| Compound | Space group | Theory | Result | lab value |
|---|---|---|---|---|
| NiRh5Pt4 | P4/mmm | r2SCAN | interband ε2 (3 eV) 13; interband ε2 (5 eV) 4.2 | - |
| Sr3Ag8In3 | Immm | r2SCAN | colour CIELAB (L*) 89; colour CIELAB (a*) -1; colour CIELAB (b*) 4; colour CIELAB (C*) 4 | - |
| Sr2InRuO6 | C2/m | r2SCAN | distance to the next valence band of its spin 0.20 eV | - |
| BaLaAg3 | Cmcm | r2SCAN | field gradient Vzz (Ba) 2.78 ×10²¹ V/m²; field gradient's asymmetry (Ba) 0.44; quadrupole coupling size (Ba) 15.9 MHz; highest NQR line (Ba) 8.18 MHz; field gradient Vzz (La) -1.05 ×10²¹ V/m²; field gradient's asymmetry (La) 0.05 | - |
| Mo3Ir5 | Amm2 | r2SCAN | bulk modulus 348 GPa | - |
| MoCrCo | Imma | r2SCAN | mean Bader charge (Mo) 0.32 e; mean Bader charge (Cr) 0.26 e; mean Bader charge (Co) -0.58 e | - |
| IrPdB | P21/m | r2SCAN | resistivity times mean free path along worst axis 15.4 ×10⁻¹⁶ Ω m² | - |
| Nb3WMo2 | Imma | r2SCAN | states at the Fermi level 0.56 per eV per atom | - |
| CaHfAs2 | R-3m | r2SCAN | mean Bader basin volume (Ca) 13.6 Å³; mean Bader basin volume (Hf) 14.3 Å³; mean Bader basin volume (As) 31.6 Å³ | - |
| KNa2AgCl4 | Cmcm | r2SCAN+rVV10 | distance to the next valence band 0.00 eV | - |
| Rb2SiF6 | P63mc | r2SCAN | formation energy -3.42 eV per atom | Rb2SiF6 (Fm-3m): formation enthalpy -2838 kJ/mol (single crystal, 298 K) |
| C7H7NO3 | P-1 | r2SCAN+rVV10 | elastic constant (C24) 1.0 GPa; elastic constant (C25) 1.2 GPa; elastic constant (C26) 3.3 GPa; elastic constant (C34) -0.7 GPa; elastic constant (C35) 0.9 GPa; elastic constant (C36) -0.7 GPa | - |